1. amorphous InZnO_x (In/Zn = 1/5), O atom (of a hydroxyl; neighbours Zn at 1.97 Å (which has 4 O), Zn at 2.01 Å (4 O), Zn at 2.06 Å (4 O); H at 1.006 Å; 1.01 Å from the defect) at interstitial H (charge +1; as a hydroxyl; nearest metals Zn at 2.2 Å, Zn at 2.3 Å, Zn at 2.4 Å, Zn at 2.5 Å and Zn at 2.6 Å): DFT-r2SCAN (remark: not checked against measurements; a learned potential made the glass; without the cell's charged background, about 0.2 eV higher per unit of positive charge; with the core hole its sign may differ) O 1s binding energy shift in the initial-state approximation, relative to the O mean in the pristine film 1.01 eV, O 1s binding energy shift in the initial-state approximation, relative to the same atom without the defect 1.20 eV
2. dissociation of adsorbed AlH(CH₃)₂ into Al(CH₃)₂* and H* on Al-terminated RuAl(100) bearing 6.5 CH₃ per nm², in-plane cell area 1.07 nm²: harmonic transition-state theory on RPBE//rev-vdW-DF2 (remark: the barrier may be too high, as the path starts above the reactants' lowest state; the layer rearranges into a higher form than its reference, and a lower one may exist; the reactant is unbound in this method, so this means little) log10 k_fwd (s⁻¹) at 200 °C -2.7, log10 k_fwd (s⁻¹) at 300 °C 0.2, log10 k_fwd (s⁻¹) at 400 °C 2.2
3. GaAs(110) with Ga-OH and As-H surface groups, one on each top Ga and As atom, reaction O-H* + TiCl4 → O-TiCl3* + HCl (first ligand exchange), A = 1.35 nm² per surface cell: rev-vdW-DF2//r²SCAN+rVV10 (remark: not checked against measurements) adsorption energy before reaction, E(adsorbed) − E(separated) -0.96 eV, reaction energy with both reactants and products at infinite separation -0.59 eV, E(separated products, best site found) − E(separated reactants) -0.69 eV, ΔE_rxn from the separated reactants to the adsorbed products, prior to desorption -0.89 eV, desorption energy of the gaseous product 0.29 eV
4. amorphous SiO₂ with an areal OH density of 4.1 groups/nm², reaction O-H* + O-V(NMe2)3* → (O)2V(NMe2)2* + HNMe2 (later ligand exchange; following O-H* + V(NMe2)4 → O-V(NMe2)3* + HNMe2; the grafted V is bonded to one O of the surface), A = 1.45 nm² per surface cell: r²SCAN+rVV10 (remark: one patch of a glass that a learned potential made) length of the newly formed V-O bond in the product 1.88 angstrom